DFT results

Sc5AsS6 (space group P-1), elements: metals / DFT (r2SCAN) (remark: another defect is cheaper) / formation energy of the most stable exchange antisite pair 4.32 eV
AuTi2N MAX phase / DFT (r2SCAN) / magnetic moment per atom 0.00 Bohr magnetons per atom